Compound	Space group	System	Functional	Result	observed
1T-CrS2	-	-	rev-vdW-DF2	unit-cell edge length a 3.307 Å; lattice parameter c 5.306 Å; density ρ 3.837 g/cm^3; average nearest-neighbour interatomic distance 2.339 Å; shortest Cr–neighbor distance in the first coordination shell 2.339 Å; maximum first-shell Cr–neighbour separation r_max 2.339 Å	-
ordered ZrSe1.5Te0.5	#8	under biaxial strain of -1% in the (100) plane	r²SCAN+D3(BJ)	unit-cell edge length a 14.40 Å; cell length b 3.795 Å; lattice parameter c 6.576 Å; density ρ 5.677 g/cm^3; average nearest-neighbour interatomic distance 2.711 Å; shortest Zr–neighbor distance in the first coordination shell 2.664 Å	-
Hf2ZrCr2N5	#160	-	DFT (PBEsol)	unit-cell edge length a 3.116 Å; lattice parameter c 36.77 Å; density ρ 10.03 g/cm^3; average nearest-neighbour interatomic distance 2.149 Å; shortest Zr–neighbor distance in the first coordination shell 2.238 Å; maximum first-shell Zr–neighbour separation r_max 2.270 Å	-
Mg4CuO5	#139	under biaxial strain of -2% in the (001) plane	DFT (PBEsol)	unit-cell edge length a 2.913 Å; lattice parameter c 21.39 Å; density ρ 4.403 g/cm^3; average nearest-neighbour interatomic distance 2.060 Å; shortest O–neighbor distance in the first coordination shell 2.060 Å; maximum first-shell O–neighbour separation r_max 2.161 Å	-
InGaAl2AsSb3	#6	-	r2SCAN meta-GGA	unit-cell edge length a 7.119 Å; cell length b 4.321 Å; lattice parameter c 7.514 Å; density ρ 4.875 g/cm^3; average nearest-neighbour interatomic distance 2.599 Å; conventional unit cell angle β 90.01 deg	-
EuPr2Se4	#122	-	PBE+U	unit-cell edge length a 9.082 Å; lattice parameter c 9.069 Å	-
trigonal Te	P3121	-	PBE+D3(BJ)	unit-cell edge length a 4.298 Å; lattice parameter c 5.955 Å; density ρ 6.673 g/cm^3; average nearest-neighbour interatomic distance 2.907 Å	a = 4.456, c = 5.927 Å (A8, 298 K), density = 6.25 g/cm³ (hexagonal chains, 298 K)
TiZr2Al	#166	-	DFT (PBE)	unit-cell edge length a 4.839 Å; lattice parameter c 11.79 Å; density ρ 5.362 g/cm^3; average nearest-neighbour interatomic distance 2.943 Å	-
delta-MoN	#186	-	DFT-LDA	unit-cell edge length a 5.660 Å; lattice parameter c 5.597 Å; density ρ 9.406 g/cm^3; average nearest-neighbour interatomic distance 2.124 Å; shortest Mo–neighbor distance in the first coordination shell 2.110 Å; maximum first-shell Mo–neighbour separation r_max 2.192 Å	a = 5.725, c = 5.608 Å (hexagonal, superstructure cell with doubled axes); MoN (hexagonal): density = 9.18 g/cm³ (theoretical density)
MgZn5O6	P3m1	-	DFT (PBE)	unit-cell edge length a 3.291 Å; lattice parameter c 15.83 Å; density ρ 5.003 g/cm^3; average nearest-neighbour interatomic distance 2.000 Å; shortest O–neighbor distance in the first coordination shell 1.985 Å; maximum first-shell O–neighbour separation r_max 2.015 Å	-
ordered W0.5Mo0.5	#40	under biaxial strain of +2.4% in the (010) plane	DFT (PBEsol)	unit-cell edge length a 5.119 Å; cell length b 6.947 Å; lattice parameter c 7.274 Å; density ρ 14.37 g/cm^3; average nearest-neighbour interatomic distance 2.585 Å; shortest Mo–neighbor distance in the first coordination shell 2.514 Å	-
Ge9Sn2Si	#8	+0.75% [001] uniaxial strain	DFT-LDA	unit-cell edge length a 7.041 Å; cell length b 12.17 Å; lattice parameter c 7.087 Å; density ρ 5.340 g/cm^3; average nearest-neighbour interatomic distance 2.443 Å; shortest Sn–neighbor distance in the first coordination shell 2.577 Å	-
AsP3	#8	-	rVV10	unit-cell edge length a 10.87 Å; cell length b 3.448 Å; lattice parameter c 4.588 Å; density ρ 3.244 g/cm^3; average nearest-neighbour interatomic distance 2.294 Å; conventional unit cell angle β 92.24 deg	-
PbTiO2S	#25	under 6 GPa	DFT (PBEsol)	unit-cell edge length a 3.825 Å; cell length b 4.767 Å; lattice parameter c 4.021 Å; density ρ 7.227 g/cm^3; average nearest-neighbour interatomic distance 2.121 Å; shortest Ti–neighbor distance in the first coordination shell 1.778 Å	-
1T-IrTe2	-	-	PBE+D3(BJ)	unit-cell edge length a 3.939 Å; lattice parameter c 5.289 Å; density ρ 10.46 g/cm^3; average nearest-neighbour interatomic distance 2.657 Å; shortest Ir–neighbor distance in the first coordination shell 2.657 Å; maximum first-shell Ir–neighbour separation r_max 2.657 Å	a = 3.93, c = 5.393 Å (CdI2 type), density = 10.3 g/cm³ (X-ray density)
PbSiCSn	#156	under 8 GPa	rev-vdW-DF2	unit-cell edge length a 3.200 Å; lattice parameter c 25.02 Å; density ρ 8.216 g/cm^3; average nearest-neighbour interatomic distance 2.370 Å; shortest C–neighbor distance in the first coordination shell 1.915 Å; maximum first-shell C–neighbour separation r_max 2.166 Å	-